{"formula": "SiO2: α-quartz with 1 Al and 1 H added, and 2 O and 1 Si removed, in charge state +2, structure e2c2cb", "xc": "PBEsol", "ΔE vs. initial structure [eV]": -0.25}